First-principles data

At the r2SCAN+rVV10 level, KTl₃In₂Br₆ (C2/m) shows a formation enthalpy of -1.01 eV/atom.